Simulation summary

Within r²SCAN+rVV10 with HSE06 band edges, a film of CaHBr(001) (P4/nmm) on YScO<sub>3</sub>(001) (Pnma) is found to have a valence offset (film less substrate) of -0.627 eV and a conduction offset (film less substrate) of -1.78 eV.
Within r²SCAN+rVV10 with HSE06 band edges, F-43m GaAs(110) on P2/c YTaO4(001) is found to have a valence offset (film less substrate) of 4.10 eV and a conduction offset (film less substrate) of -0.227 eV.
Within HSE06 + SOC, Si0.90625Ge0.09375/Si0.75Ge0.25 on Si(001) is found to have an electron barrier from the first layer into the second of 0.0532 eV, a hole barrier from the first layer into the second of -0.164 eV, a calculated first layer's gap of 1.05 eV and a calculated second layer's gap of 0.935 eV.
Within r²SCAN+rVV10, Pnma Ni2Si(100) on P63/mmc V2GaC(0001) is found to have a work of separation of 4.72 J/m², a shortest distance across of 2.38 Å and a contact potential of -0.341 eV.
a film of Ir(110) (Fm-3m) on Na<sub>2</sub>S(110) (Fm-3m), lattice match 2 was studied in r²SCAN+rVV10 with HSE06 band edges (remark: this method failed a lab check: a barrier's change between two metals on one substrate), where its electron barrier equals 0.406 eV and its hole barrier equals 3.18 eV.
Within r²SCAN+rVV10, Ca<sub>2</sub>Ga<sub>2</sub>O<sub>5</sub>(010) (Ima2) with a CoSi<sub>2</sub>(110) (Fm-3m) overlayer (remark: this method failed a lab check: work of separation) is found to have a work of separation of 1.91 J/m².
Within r²SCAN+rVV10, Cu(111) on Ca-ended CaZrO3(010) (orthorhombic perovskite structure) is found to have a spacing of 2.32 Å.
InP(110) (F-43m) with a CuAu<sub>3</sub>(110) (Pm-3m) overlayer was studied in r²SCAN+rVV10, where its shortest distance across equals 2.29 Å and its interface dipole equals 0.0491 eV.
InAs(001) contacted by Eu was studied in r2SCAN, where its interface energy equals -3.58 J/m².
Within r²SCAN+rVV10 with HSE06 band edges, C2/m TaSb2(10-1) on I4/mmm Ca4As2O(001) (remark: this method failed a lab check: a barrier's change between two metals on one substrate) is found to have an electron barrier of 1.13 eV and a hole barrier of 0.732 eV.
a film of SiO<sub>2</sub>(001) (I-42d) on BaZrO<sub>3</sub>(100) (Pm-3m) was studied in r²SCAN+rVV10 with HSE06 band edges, where its valence offset (film less substrate) equals -2.71 eV and its conduction offset (film less substrate) equals 0.436 eV.
the Ag–HfSiO<sub>4</sub> interface was studied in r2SCAN (remark: a learned potential made the glass; this method failed a lab check: effective work function on HfO₂), where its effective work function equals 4.17 eV.
Within r²SCAN+rVV10, WSe<sub>2</sub>(0001) (P6<sub>3</sub>/mmc) with a Ba<sub>2</sub>HfS<sub>4</sub>(110) (I4/mmm) overlayer is found to have a work of separation of 0.217 J/m², a shortest distance across of 3.12 Å and an interface dipole of 0.0170 eV.
a film of PtSi(011) (Pnma) on Au<sub>2</sub>O<sub>3</sub>(010) (Fdd2) was studied in r²SCAN+rVV10 with HSE06 band edges (remark: this method failed a lab check: a barrier's change between two metals on one substrate), where its electron barrier equals 1.23 eV and its hole barrier equals 1.27 eV.
Within dielectric-dependent PBE0, the Nd<sub>0.6</sub>Si<sub>0.4</sub>O<sub>1.7</sub>/4H-SiC interface (remark: a learned potential made the glass; 4f levels left out) is found to have a calculated insulator gap of 6.52 eV.
Within r²SCAN+rVV10, I4/mcm Co2B(110) on P63/mmc Ru(0001) is found to have a work of separation of 4.86 J/m², a shortest distance across of 2.31 Å and a contact potential of -0.210 eV.